Computed values

compound; space group; case; theory; calculated band gap [eV]; lab value
molybdenum tungsten iron germanide (MoW2Fe3Ge2); #47; -; rSCAN; 0.00; -
alpha-Ga2O3; R-3c; (10-11) surface, 4.1 Å film; HSE06@PBE; 3.99; bulk Ga2O3 (α, corundum, R-3c): band gap 5.1 eV
yttrium monosulfide (YS); -; (001) slab, ~11 Å thick; DFT-LDA; 0.00; -
niobium tungsten carbide (NbWC2); #123; (110) surface plane, film 8.8 angstroms in thickness; GGA-PBEsol; 0.00; -
nickel monophosphide (NiP); #61; (010) surface plane, film 3.4 angstroms in thickness; GGA-PBE; 0.00; -
strontium gold silicide (SrAuSi3); #107; (100) surface plane, film 8.9 angstroms in thickness; r2SCAN meta-GGA; 0.00; bulk SrAuSi3 (BaNiSn3 type, I4mm): band gap 0 eV (a metal, no gap)
BaNCSCl; #11; -; GW (G0W0@PBEsol); 6.27; -
AlNO4 (100) surface; #4; film 3.9 angstroms in thickness; PBE0@PBE; 7.93; -